Simulation summary

| compound | space group | case | functional | remark | result |
|---|---|---|---|---|---|
| Ti2ZnSn | #139 | - | MACE-MPA-0 (machine-learned potential) | - | elastic stiffness c44 95.23 GPa; Poisson's ratio from the Hill-averaged bulk and shear moduli 0.279; vL (polycrystal) 5.341 km s⁻¹; polycrystalline shear wave velocity 2.955 km s⁻¹; θD from elastic constants 379.7 K |
| Ba3SrTa2O9 | #176 | V_Ba[0] defect (6-fold site), 30-atom supercell | PBEsol+SOC | - | largest on-site spin moment 0.279 Bohr magnetons; maximum absolute local orbital moment 0.039 Bohr magnetons |
| SrPt2Si (11-20) surface | #180 | slab thickness = 10.3 Å | DFT (r2SCAN) | - | average nearest-neighbor distance ⟨dNN⟩ 2.498 angstrom; film thickness measured between the outermost atomic centers 9.513 angstrom; smallest interatomic separation 2.257 angstrom |
| SrY2Ag2Al7 | R-3m | - | DFT (r2SCAN) | - | average DOS within approximately ±0.4 eV of the Fermi level 0.369 states/eV per atom |
| delafossite PdCoO2 (11-20) surface | #166 | slab thickness = 4.2 Å | PET-OMat-S (machine-learned potential) | - | surface energy γ 1.26 J m⁻² |
| HfZrTiNi4As3P | #6 | - | DFT (PBEsol) | doubtful: the average over energy may be far from the value at the Fermi level itself, and can even change the other way | average DOS within approximately ±0.4 eV of the Fermi level 0.410 states/eV per atom |
| Ta5Sn | Cmmm | (010) surface, 20.5 Å film | DFT (r2SCAN) | - | E_vac − EF 4.99 eV |
| LaPtCu4 | #216 | V_Cu[0] defect, 24-atom supercell | r2SCAN+SOC | - | average DOS within approximately ±0.4 eV of the Fermi level 0.439 states/eV per atom |